{"formula": "rhombohedral Li2ZrMoO6", "sg": "R3", "case": "under an applied pressure of 2.5 GPa", "xc": "DFT (PBE)", "hole mass (harmonic mean over directions) [m_e]": 2.068}
{"formula": "tetragonal W4Ti3", "sg": "I4mm", "xc": "MACE-MPA-0 (machine-learned potential)", "elastic constant C11 [GPa]": 259.7, "elastic constant C12 [GPa]": 143.1, "elastic constant C13 [GPa]": 108.5, "elastic constant C33 [GPa]": 271.8, "elastic constant C44 [GPa]": 19.56}
{"formula": "tetragonal Nb4NiSi3", "sg": "I4/mcm", "xc": "DFT (PBE)", "lattice constant a [Å]": 9.917, "lattice constant c [Å]": 4.940}
{"formula": "rhombohedral Pb4SeTe3", "sg": "R-3m", "case": "(0001) plane strained biaxially by +2.4%, remaining dimensions unchanged", "xc": "GFN1-xTB (tight binding)", "energy relative to the unstrained cell [meV/atom]": 20.42, "mean in-plane stress, positive in tension [GPa]": 4.493}